Computed values

formula, space group, system, theory, remark, result
Sn5C3, "I-42m, No. 121", -, GGA-PBEsol, -, G_Hill 51.38 GPa; Young's modulus (Voigt–Reuss–Hill average) 130.3 GPa; single-crystal elastic constant C11 148.3 GPa; single-crystal elastic constant C12 66.14 GPa; single-crystal elastic constant C13 70.85 GPa; single-crystal elastic constant C33 129.8 GPa
TaNi5, "F-43m, No. 216", [111] axis strained uniaxially by +2.4%, GGA-PBEsol, -, lowest ω_opt(Γ) (< 0 if imaginary) 91.69 cm⁻¹
CdZn2SSe2, "I-4m2, No. 119", -, HSE, -, ρ_calc 5.036 g/cm^3; mean nearest-neighbour distance 2.455 Å; cell parameter a 4.050 Å; c 17.42 Å; average Cd-site bond length (4 nearest neighbors) 2.630 Å
SrAu2AgZn2, "P-3m1, No. 164", -, GGA-PBEsol, -, resistivity–mean free path product in the basal plane 11.13 10⁻¹⁶ Ω m²; ρ0 × λ (∥ c) 23.38 10⁻¹⁶ Ω m²; Poisson's ratio νH in the Hill approximation 0.328; isotropic aggregate VP 3.313 km/s; transverse sound velocity vt of the polycrystalline aggregate 1.676 km/s; Debye temperature (elastic) 206.0 K
NbWS4, "P2/m, No. 10", -, PBEsol+DMFT, -, maximum dynamically screened moment of a d shell in the paramagnetic state 0.110 μB; largest instantaneous d-shell magnetic moment 1.678 μB; effective mass enhancement 1.044
InTe-II, -, (111) plane strained biaxially by -2.4%, HSE, -, strain energy per atom 5.995 meV per atom
YScGe, "P4/nmm, No. 129", -, GGA-PBEsol, -, intrinsic resistivity at 300 K 81.3 μΩ cm
NbGeAs, "I4mm, No. 107", -, HSE, -, lowest ω_opt(Γ) (< 0 if imaginary) 161.8 cm⁻¹
MgGeN2, I-42d, -3.6% biaxial strain in the (110) plane, PBEsol on HSE06 bands+SOC, -, "isotropically averaged electron mobility μe at room temperature 559.1 cm²/Vs; mean μe in the strained plane at room temperature 510.8 cm²/Vs; μe,⊥(300 K) along the strain-plane normal 655.7 cm²/Vs; component of the hole mobility tensor normal to the strained plane at room temperature 45.28 cm²/Vs"
FeIr3, "Fmmm, No. 69", -, HSE, doubtful, mean atomic volume 13.8 Å³ per atom
Al3BN4, P-43m, "+1% biaxial strain in the (110) plane, other dimensions held", r²SCAN+D4, -, lowest ω_opt(Γ) (< 0 if imaginary) 348.9 cm⁻¹; mean high-frequency relative permittivity 4.510; mean long-wavelength refractive index 2.124
CdHgZn2O4, "R3m, No. 160", -, HSE, -, formation enthalpy -0.99 eV atom⁻¹